With r²SCAN+rVV10, we obtain for the band of the wag of PH2 bonded to Si (one mode per cell) at the reacting site after the step PH3(g) → PH2* + H* (at the two atoms of one dimer (bare Si and bare C)) on clean Si(001)-2×1 (2.4 nm² cell) (remark: not checked against measurements; this method's intensities are noisy on Si and Ge, and weak ones by twofold or more; the product may have lower forms) an infrared band strength per cell for out-of-plane polarisation of 0.0 km/mol. Calculations on the band of the rock of SiH3 bonded to Si (mixed with the motion of the slab's own bonds; 2 modes per cell) at the reacting site after the step SiH4(g) → SiH3* + H* (at the two atoms of one dimer (bare Si and bare Si)) on clean Si0.75Ge0.25(001)-2×1 (2.4 nm² cell) with r²SCAN+rVV10 (remark: not checked against measurements; this method's intensities are noisy on Si and Ge, and weak ones by twofold or more; the product may have lower forms) yield an infrared band strength per cell for out-of-plane polarisation of 1.4 km/mol. Calculations on the band of the antisymmetric deformation of CH3 bonded to O (4 modes per cell) at the reacting site after the step O-H* + SiPh(OMe)3 → O-SiPh(OMe)2* + MeOH on α-cristobalite SiO2(101) surface with 4.9 single silanol groups per nm² (1.6 nm² cell) with PBEsol (remark: not checked against measurements; the product may have lower forms; rough, from few k-points) yield an in-plane infrared intensity Ix + Iy per cell of 31 km/mol. Calculations on the band of the Al-O stretch of OH bonded to two Al (mixed with the motion of the slab's own bonds; one mode per cell) at the reacting site after the step O-H* + SiMe3Cl → O-SiMe3* + HCl on hydroxylated α-Al2O3(0001) with a bridging OH density of 15.3 nm⁻² (1.4 nm² cell) with PBEsol (remark: not checked against measurements; the product may have lower forms; less sure, as it couples to atoms that were held; rough, from few k-points) yield an in-plane infrared intensity Ix + Iy per cell of 270 km/mol. Calculations on the band of the rock of CH3 bonded to Si (mixed with the antisymmetric Si-C stretch of CH3 bonded to Si; the 2nd highest in wavenumber of 3 such; 2 modes per cell) at the reacting site after the step Si-H* + SiMe3(NMe2) → Si-SiMe3* + HNMe2 on Si0.5Ge0.5(100)-(2×1):H (one H bonded to each dimer atom) (1.2 nm² cell) with rev-vdW-DF2 (remark: not checked against measurements; one random arrangement of the alloy; the product may have lower forms) yield an infrared band strength per cell for out-of-plane polarisation of 1.4 km/mol. With PBEsol, we obtain for the band of the O-H stretch of hydrogen-bonded OH bonded to two Hf (2 modes per cell) at the reacting site before the step O-H* + HfBr4 → O-HfBr3* + HBr on hydroxyl-terminated monoclinic HfO2(-111) with 2.3 terminal and 2.3 bridged OH per nm² (1.3 nm² cell) (remark: not checked against measurements) an infrared band strength per cell for out-of-plane polarisation of 91 km/mol. Calculations on the band of the antisymmetric deformation of GeH3 bonded to Si (2 modes per cell) at the reacting site after the step GeH4(g) → GeH3* + H* (at the two atoms of one dimer (bare Si and bare Si)) on clean Si0.25Ge0.75(001)-2×1 (2.5 nm² cell) with rev-vdW-DF2 (remark: not checked against measurements; the product may have lower forms) yield an infrared band strength per cell for out-of-plane polarisation of 2.3 km/mol. With PBEsol, we obtain for the band of the symmetric C-H stretch of CH3 bonded to O (3 modes per cell) at the reacting site after the step N-H* + Hf(OMe)4 → N-Hf(OMe)3* + MeOH on β-Si3N4(0001) covered with NH2 (6.0 nm⁻²) and NH (6.0 nm⁻²) (1.5 nm² cell) (remark: not checked against measurements; the product may have lower forms; rough, from few k-points) an in-plane infrared intensity Ix + Iy per cell of 410 km/mol. With PBEsol, we obtain for the band of the wag of NH2 bonded to Al and Mo (mixed with the twist of NH2 bonded to Al and Mo; one mode per cell) at the reacting site after the step N-H* + MoO2Cl2 → N-MoO2Cl* + HCl on AlN(10-10) passivated with one NH2 group on every outermost Al and one H atom on every outermost N (0.9 nm² cell) (remark: not checked against measurements; the product may have lower forms; rough, from few k-points) an in-plane infrared intensity Ix + Iy per cell of 100 km/mol. With PBEsol, we obtain for the band of the scissor of SiH2 bonded to two Ge (2 modes per cell) at the reacting site before the step H* + H* → H2(g) (with both atoms from the first of two neighbouring top atoms that aren't dimerised (SiH-H and SiH-H); each site atom also has an outer H) on H-covered Ge(001)-2×1, with its top layer of Si (2.6 nm² cell) (remark: not checked against measurements) an infrared band strength per cell for out-of-plane polarisation of 25 km/mol. Calculations on the band of the Mo-O stretch of O bonded to Mo (one mode per cell) at the reacting site after the step O-H* + MoO2Cl2 → O-MoO2Cl* + HCl on hydroxylated wurtzite ZnO(0001), with 5.6 bridging OH per nm² (1.1 nm² cell) with PBEsol (remark: not checked against measurements; the slab has an unscreened polarization field; the product may have lower forms) yield an infrared band strength per cell for out-of-plane polarisation of 100 km/mol.